Crystal & Space group & System & Method & Remark & Result & experimental value \\
\hline
Ga2Ge2O7(010) surface & P21/c, no. 14 & 4.9 Å thick & MACE-MPA-0 (machine-learned potential) & - & surface formation energy 0.6 J/m^2 & - \\
titanium orthosilicate (TiSiO4) & I41md, no. 109 & - & LDA+U & - & hole effective mass (harmonic mean over directions) 1.490 m_e & - \\
Sc2PtSn(010) surface & P21/m, no. 11 & 8.8 Å thick & HSE06 hybrid DFT & - & work function Φ 3.8 eV & - \\
magnesium orthosilicate (Mg2SiO4) & Fddd, no. 70 & (010) face, 9.3 Å thick & r2SCAN+D3(BJ) & - & electron affinity (EA) 3.1 eV & - \\
magnesium zirconate (MgZrO3) & R3c, no. 161 & - & HSE06 hybrid DFT & - & density ρ 4.746 g/cm^3; nearest-neighbor distance averaged over all atoms 2.038 Å; lattice parameter a 5.279 Å; lattice constant c 14.22 Å; mean separation ⟨d⟩ between zirconium and its 3 closest neighbors 2.036 Å & - \\
Sb2Se2Te & R-3m, no. 166 & - & r2SCAN+rVV10 & - & lattice parameter a 4.116 Å; lattice constant c 29.68 Å & a = 4.115 Å (tetradymite type) \\
Ti3MoS4Se2Te2 & Cm & - & r2SCAN+D3(BJ)-ATM & - & highest spin moment of any atom 0.976 μ_B & - \\
zirconium diselenide (ZrSe2) & P-6m2, no. 187 & - & HSE06+D3 & - & cell volume per atom 26 Å³ per atom & - \\
Y3CoTe(010) surface & P21/m, no. 11 & 9.7 Å thick & r2SCAN meta-GGA & - & density of states within about 0.2 eV of the Fermi energy 0.846 states/eV per atom & - \\
AgCu3Zn4 & P4/mmm, no. 123 & Cd incorporated on the Cu sublattice (site 3 of 3), 1 out of 12 & HISS & - & density of states within about 0.4 eV of the Fermi energy 0.201 states/eV per atom & - \\
ordered Hf0.5Zr1.5Au(110) surface & P4mm, no. 99 & 6.9 Å thick & r2SCAN meta-GGA & - & surface formation energy 1.9 J/m^2 & - \\
Ba2CaTaO6 & C2/m & neutral Ba interstitial, 30-atom cell & r2SCAN+SOC & - & density of states within about 0.4 eV of the Fermi energy 0.528 states/eV per atom & - \\
Ti3Ga2O & P4132, no. 213 & Pb incorporated on the Ga sublattice, 1 out of 8 & MACE-MPA-0 (machine-learned potential) & - & ΔE_sub 2.1 eV & - \\
1T-zirconium disulfide & - & - & HSE06+D3(BJ) & - & calculated band gap Eg 1.7 eV & band gap 1.82 eV \\
Mg5Rh4Ga2 & P-1 & - & v2-sregTM & - & density of states within about 0.4 eV of the Fermi energy 0.273 states/eV per atom & - \\
Mg3Ir2PtIn3 & P-62m, no. 189 & neutral antisite Pt on the Ir sublattice, 27 atoms per supercell, pure elements as reference & r2SCAN meta-GGA & - & E_form -0.8 eV & - \\
CePtIn & P-62m, no. 189 & - & OFR2 & - & density of states within about 0.2 eV of the Fermi energy 2.098 states/eV per atom & - \\
Mg5Zr4(110) surface & I4/mmm, no. 139 & 13.9 Å thick & DFT-LDA & doubtful: it includes the strain energy of another functional's geometry & surface formation energy 2.0 J/m^2 & - \\
PtSbSe & Pmn21 & (110) surface, 9.6 Å film & r2SCAN+D3(BJ) & - & work function Φ 4.8 eV & - \\
KVCl6 & F-43m, no. 216 & W incorporated on the vanadium sublattice, 1 out of 4 & HSE06 hybrid DFT & doubtful & calculated largest energy gap near the Fermi level 1.160 eV; calculated ε(lowest unoccupied) − ε(highest occupied) 1.160 eV & - \\
CaAu3Sn3(110) surface & P21/m, no. 11 & 8.0 Å thick & r2SCAN meta-GGA & - & density of states within about 0.2 eV of the Fermi energy 0.333 states/eV per atom & - \\
Hf2TiSSe5 & Cm, no. 8 & P incorporated on the Se sublattice (site 5 of 5), 1 out of 15 & vdW-DF-cx & doubtful: it includes the strain energy of another functional's geometry & ΔE_sub 1.6 eV & - \\
Ni3Sn2(10-11) surface & R-3m, no. 166 & 13.2 Å thick & SevenNet-l3i5 (machine-learned potential) & - & surface formation energy 0.9 J/m^2 & - \\
BiSb2GaSe6 & Cm, no. 8 & sheet, 3-layer slab & HSE06 hybrid DFT & - & calculated band gap Eg 0.9 eV & - \\
Ca2ZrSnN4 & P2/m, no. 10 & - & revTPSS & - & calculated band gap Eg 1.1 eV & - \\
D019 TiCo3(0001) surface & - & 8.2 Å thick & DFT (PBEsol) & - & spin polarisation of the electronic states near the Fermi level -52.70 %; highest spin moment of any atom 1.368 μ_B & - \\
WMo3C4 & Pmn21 & - & PET-OMAD-S (machine-learned potential) & - & lowest optical-branch frequency at the BZ center (negative for an imaginary mode) 127.2 cm^-1 & - \\
indium phosphide (InP) & - & (100) film, approx. thickness 14 Å, As instead of the outermost P & HISS & - & calculated band gap Eg 1.9 eV & - \\
ScPd2Ga & Fm-3m & (110) surface, 15.6 Å film & r2SCAN meta-GGA & - & surface formation energy 1.3 J/m^2 & - \\
ruthenium monoboride (RuB) & P-6m2, no. 187 & Zn incorporated on the Ru sublattice, doped with 25% zinc & HSE06 hybrid DFT & - & density of states within about 0.4 eV of the Fermi energy 0.141 states/eV per atom & - \\
AuCu2Sn4 & R-3m, no. 166 & - & PET-OMat-S (machine-learned potential) & - & compression modulus 69 GPa & - \\
ordered Hf0.75Ti0.25As(11-20) surface & P3m1, no. 156 & 3.7 Å thick & SOGGA & - & density of states within about 0.2 eV of the Fermi energy 0.585 states/eV per atom & - \\